Simulation summary

formula & symmetry & functional & result \\
\hline
LiCrTe$_2$ (lithium chromium telluride) & No. 141 & r2SCAN & mass per unit volume 5.51 g/cm^3; decomposition energy (negative if stable) 131 meV/atom; E$_{coh}$ 3.02 eV atom⁻¹; N(E$_F$) 0.37 per eV per atom \\
VMo$_2$C$_2$ (vanadium molybdenum carbide) & No. 166 & r2SCAN & elastic shear modulus 127 GPa; Young's modulus (Y) 332 GPa \\